## Zr5Ge3 (space group Fmmm)
GAM results
electronic density of states near the Fermi level (within about 0.4 eV): 0.894 states/eV per atom

## V8Mo (space group I4/mmm)
PET-MAD-S 1.6 (machine-learned potential) results
shear modulus (VRH average): 37.46 GPa
Hill Young's modulus E_H: 103.2 GPa
elastic stiffness c11: 218.1 GPa
elastic stiffness c12: 101.5 GPa
elastic stiffness c13: 98.95 GPa
elastic stiffness c33: 221.9 GPa

## InGa3Al4As8 (space group Pm), point defect V_As⁰ (site 7 of 8), 64 atoms per supercell
r²SCAN+D4 results
total spin moment m_s of the cell: 1 μ_B
largest atomic spin magnetic moment: 0.092 μ_B

## (001) CrPd4 surface (space group I4/m), 3.9-Å-thick slab
HSE06 results
remark: not the ground state
electronic density of states near the Fermi level (within about 0.2 eV): 0.346 states/eV per atom
near-E_F spin polarization: 26.67 %
largest atomic spin magnetic moment: 3.666 μ_B

## L12 CrPt3 (space group Pm-3m), (311) surface, 7.0 Å film
HSE06 results
net spin moment: 0.86 Bohr magnetons per atom

## CaTiSb2 (space group R3m), (11-20) surface, 8.1 Å film
PBEsol results
electronic density of states near the Fermi level (within about 0.2 eV): 0.550 states/eV per atom

## PtPdS4 (space group P21/c), point defect V_S⁰ (next to 2 Pd and 1 S), 24 atoms per supercell
r²SCAN+rVV10 results
mean outward displacement of first-shell atoms from the defect site: -0.177 angstrom
largest host-atom relaxation distance: 0.536 angstrom

## SrPb2Te3 (space group P-3m1), neutral Sr-on-Pb antisite, 24-atom cell
HSE06 results
computed largest spacing between adjacent energy levels near the Fermi level: 1.943 eV
computed ε(lowest unoccupied) − ε(highest occupied): 1.943 eV

## Y3Pd12Bi (space group P4/mmm), point defect V_Pd⁰ (site 5 of 5), 32 atoms per supercell
HSE06 results
electronic density of states near the Fermi level (within about 0.4 eV): 0.245 states/eV per atom

## Pd4CuSn (space group C2/m)
r2SCAN results
unit cell dimension a: 4.644 angstrom
unit-cell parameter b: 8.752 angstrom
c: 4.623 angstrom
mass per unit volume: 11.07 g/cm3
nearest-neighbor distance averaged over all atoms: 2.706 angstrom
∠(a, c) of the conventional cell: 103.9 °

## Hf5Te4 (space group I4/m), point defect Mo_Hf (12-fold site), 20% Mo substitution
mBEEF results
electronic density of states near the Fermi level (within about 0.4 eV): 0.458 states/eV per atom

## CrMn3Te8 (space group R-3m)
rVV10 results
unit cell dimension a: 7.712 angstrom
c: 19.10 angstrom
mass per unit volume: 6.267 g/cm3
nearest-neighbor distance averaged over all atoms: 2.713 angstrom
mean interlayer distance: 6.367 angstrom